Computed values

Q: What does DFT-r2SCAN give for Cd3TeO6 (No. 14)?
A: The hole band mass in a direction inclined at 13° to [001] is 3.4 m0 and the hole effective mass perpendicular to that direction is 3.1 m0.

Task: estimate the DFT-r2SCAN result for BaCu2(AsO4)2 (No. 14).
Answer: mh* (∥ b) 6.2 m0, hole effective mass mh* at 2° from the (001) normal 8.8 m0 and hole effective mass mh* at 2° from [100] 26 m0

Q: What does DFT-r2SCAN give for K4As2O5 (No. 8)?
A: The hole effective mass mh* at 19° from [100] is 4.1 m0, the hole effective mass mh* at 19° from the (001) normal is 7.2 m0 and the mh* (∥ b) is 8.9 m0.

Task: estimate the DFT-r2SCAN result for NaCaBe2(BO3)2F (No. 9).
Answer: hole effective mass along the a axis 2.6 m0 and mh* (∥ b) 2.6 m0

Task: estimate the r2SCAN+U result for Sr2Fe(PO4)3 (No. 15).
Answer: hole band mass in a direction inclined at 5° to [001] 3.0 m0, mh* (∥ b) 11 m0 and effective mass of holes at 5° to the bc-plane normal 12 m0

Q: What does DFT-r2SCAN give for BiCu3Se3 (R-3)?
A: The basal-plane hole effective mass is 0.72 m0 and the hole effective mass along c is 2.2 m0.

Task: estimate the DFT-r2SCAN result for potassium copper selenide (KCu3Se2) (No. 12).
Answer: mh* (∥ b) 0.26 m0, hole effective mass mh* at 2° from [100] 3.3 m0 and hole effective mass mh* at 2° from the (001) normal 8.0 m0

Q: What does DFT-r2SCAN give for thallium copper zirconium sulfide (TlCuZrS3) (No. 63)?
A: The hole effective mass along the a axis is 0.34 m0 and the hole effective mass along c is 0.90 m0.

Task: estimate the r2SCAN+U+rVV10 result for sodium chromium bromide (Na5CrBr8) (No. 65).
Answer: hole effective mass along the a axis 2.4 m0, mh* (∥ b) 12 m0 and hole effective mass along c 14 m0

Task: estimate the r2SCAN+rVV10 result for Tl2Ag2PuTe4 (C2/m).
Answer: mh* (∥ b) 0.36 m0, hole band mass in a direction inclined at 3° to [001] 2.6 m0 and effective mass of holes at 3° to the bc-plane normal 7.5 m0

Task: estimate the DFT-r2SCAN result for La2(CN2)3 (No. 167).
Answer: basal-plane hole effective mass 8.2 m0 and hole effective mass along c 1.5 m0

Task: estimate the r2SCAN+rVV10 result for potassium yttrium titanium selenide (K3Y3TiSe8) (No. 166).
Answer: basal-plane hole effective mass 0.46 m0 and hole effective mass along c 7.0 m0

Q: What does DFT-r2SCAN give for TmBO3 (No. 15)?
A: The hole effective mass perpendicular to the ab plane is 1.5 m0, the mh* (∥ b) is 7.1 m0 and the hole effective mass along the a axis is 14 m0.

Task: estimate the DFT-r2SCAN result for sodium chromium rhodium sulfide (Na4CrRh3S8) (No. 166).
Answer: basal-plane hole effective mass 3.6 m0 and hole effective mass along c 2.4 m0

Q: What does DFT-r2SCAN give for NaSm(SeO3)(SeO4) (P21/c)?
A: The mh* (∥ b) is 3.7 m0 and the hole effective mass along c is 4.1 m0.

Task: estimate the r2SCAN+rVV10 result for potassium lithium scandium chloride (K2LiScCl6) (No. 14).
Answer: hole effective mass perpendicular to the ab plane 2.1 m0, hole effective mass along the a axis 3.9 m0 and mh* (∥ b) 4.2 m0